Simulation summary

With DFT (r2SCAN), we obtain for Hf2Pt2S7Se (space group Cm) (on the lattice of Hf2Sn2S7Se) a calculated smallest valence-to-conduction band gap at the same k-point of 1.117 eV.
Calculations on NaCl-type lithium hydride (+2% uniaxial strain along [111]) with GW (G₀W₀@PBEsol) yield a calculated smallest valence-to-conduction band gap at the same k-point of 4.738 eV.
Calculations on InGa2P3 (space group I-4m2) with WC yield a calculated smallest valence-to-conduction band gap at the same k-point of 1.111 eV.
With r2SCAN+rVV10, we obtain for Pb2TiSnO6 (space group Fm-3m) (+2% uniaxial strain along [110]) a calculated smallest valence-to-conduction band gap at the same k-point of 2.869 eV.
With hybrid DFT (HSE06), we obtain for InScO3 (space group R3c) a calculated smallest valence-to-conduction band gap at the same k-point of 4.172 eV.
With HSE06@PBE, we obtain for K2TaNbO6 (space group P4/mmm) (+2.4% shear strain between [100] and [001]) a calculated smallest valence-to-conduction band gap at the same k-point of 3.841 eV.
Calculations on Hf3N2O3 (space group Cmcm) (-0.75% uniaxial strain along [100]) with vdW-DF-cx yield a calculated smallest valence-to-conduction band gap at the same k-point of 3.402 eV.
Calculations on InGaPSb (space group Pmm2) (-1% biaxial strain in the (001) plane) with B3PW91 (remark: doubtful: the run may have ended in a false, metastable or unconverged electronic or spin state) yield a calculated smallest valence-to-conduction band gap at the same k-point of 0.278 eV.
Calculations on GaAl2BN4 (space group Pm) (at 12 GPa) with DFT (r2SCAN) yield a calculated smallest valence-to-conduction band gap at the same k-point of 4.242 eV.
Calculations on SnGe3S2Se2 (space group Pm) with PBEsol0 yield a calculated smallest valence-to-conduction band gap at the same k-point of 2.176 eV.
With HSE03, we obtain for a nanosheet of SnSSe a calculated smallest valence-to-conduction band gap at the same k-point of 2.008 eV.
With GW (G₀W₀@PBE), we obtain for aluminum orthotantalate (space group Cmmm) a calculated smallest valence-to-conduction band gap at the same k-point of 3.542 eV.